| compound | symmetry | case | method | result |
|---|---|---|---|---|
| monoclinic La2YC6 | C2/m | - | r2SCAN | maximum ρλ over the transport axes 15.6 ×10⁻¹⁶ Ω m² |
| triclinic C6H26As2Mn3N8S6 | P-1 | - | r2SCAN+rVV10 | magnetization 0.11 T |
| monoclinic AgIrCl2F4 | C2/m | Ir-193 Moessbauer spectrometry | r2SCAN | iridium isomer shift referenced to metallic iridium -0.63 mm/s |
| monoclinic Pd8SnAs2 | C2/m | - | r2SCAN | D(E_F) 0.38 per eV per atom |
| orthorhombic Y3AgGa | Cmcm | - | r2SCAN | elastic constant C11 105 GPa; elastic constant C12 50.8 GPa; elastic constant C13 37.8 GPa; elastic constant C22 77.6 GPa; elastic constant C23 44.8 GPa; elastic constant C33 105 GPa |
| Mg2Rh5ZnP2 | P4/mbm | - | r2SCAN | mean atoms-in-molecules (AIM) charge on Mg 1.65 e; mean atoms-in-molecules (AIM) charge on Rh -0.62 e; mean atoms-in-molecules (AIM) charge on Zn 0.27 e; mean atoms-in-molecules (AIM) charge on P -0.23 e |
| hexagonal CaAu2Ga | P63/mmc | - | r2SCAN | reflectivity (450 nm) 43 %; reflectivity (550 nm) 66 %; reflectivity (633 nm) 74 %; reflectivity (650 nm) 75 % |
| Ca5Pt2 | C2/c | - | r2SCAN | D(E_F) 0.53 per eV per atom |
| triclinic PtP2O7 | P-1 | - | r2SCAN | elastic constant C44 79.0 GPa; elastic constant C55 80.6 GPa; elastic constant C66 41.1 GPa; elastic constant C14 6.0 GPa; elastic constant C15 15.0 GPa; elastic constant C16 -31.1 GPa |
| monoclinic LiAgGaF5 | C2/c | - | HSE06 | calculated E_gap 4.64 eV |
| orthorhombic EuPd | Cmcm | - | r2SCAN | principal component of the electric field gradient at the europium site -2.00 ×10²¹ V/m²; EFG asymmetry (Eu) 0.56; magnitude of e²qQ/h at the Eu site 43.7 MHz; frequency of the uppermost Eu NQR line 12.4 MHz; principal component of the electric field gradient at the palladium site 6.05 ×10²¹ V/m²; EFG asymmetry (Pd) 0.31 |
| tetragonal MgNbIr2 | I4/mmm | - | r2SCAN | mean atoms-in-molecules (AIM) charge on Mg 1.61 e; mean atoms-in-molecules (AIM) charge on Nb 1.50 e; mean atoms-in-molecules (AIM) charge on Ir -1.55 e |